DFT results

trigonal BeZnSe2(11-20) slab (P3m1), 7.7 Å slab by RPBE (remark: doubtful: it includes the strain energy of another functional's geometry) → specific surface energy 0.26 J m⁻²
orthorhombic TaNbP2(010) slab (Imm2), 5.0 Å slab by r2SCAN → specific surface energy 2.88 J m⁻²
rhombohedral Zr2Co2PSb(11-20) slab (R3m), 4.2 Å slab by PBEsol (remark: doubtful: it includes the strain energy of another functional's geometry) → specific surface energy 1.99 J m⁻²
orthorhombic Sr2Pt2Cd(100) slab (Immm), 4.5 Å slab by MACE-MPA-0 (machine-learned potential) → specific surface energy 0.57 J m⁻²
orthorhombic Sc3RuC4(100) slab (Immm), 8.2 Å slab by r²SCAN+D3(BJ)-ATM (remark: doubtful: it includes the strain energy of another functional's geometry) → specific surface energy 2.50 J m⁻²
β-tin silicon(001) slab, 10.6 Å slab by r2SCAN (remark: doubtful: it includes the strain energy of another functional's geometry) → specific surface energy 0.71 J m⁻² [experimental value: Si (Fd-3m): surface energy = 1.23 J/m² ({111} implied)]
Cu2InAl3 (Fmm2), (110) surface, 8.8 Å film by PBE → specific surface energy 0.83 J m⁻²
orthorhombic titanium dioxide(010) slab (Pnma), 7.5 Å slab by MACE-MPA-0 (machine-learned potential) (remark: doubtful) → specific surface energy 0.41 J m⁻² [experimental value: TiO2 (rutile, P42/mnm): mean surface energy = 2.2 J/m² (surface enthalpy)]
indium antimonide-I(110) slab, 9.2 Å slab by rev-vdW-DF2 (remark: doubtful: it includes the strain energy of another functional's geometry) → specific surface energy 0.47 J m⁻²
orthorhombic calcium orthostannate(010) slab (Pbam), 9.7 Å slab by rigid-ion Morse (force field) → specific surface energy 1.49 J m⁻²
wurtzite zinc sulfide(11-20) slab (P63mc), 11.3 Å slab by PBEsol → specific surface energy 0.47 J m⁻²
tetragonal ScNi2Si2(100) slab (I4/mmm), 3.8 Å slab by r2SCAN (remark: doubtful: it includes the strain energy of another functional's geometry) → specific surface energy 1.92 J m⁻²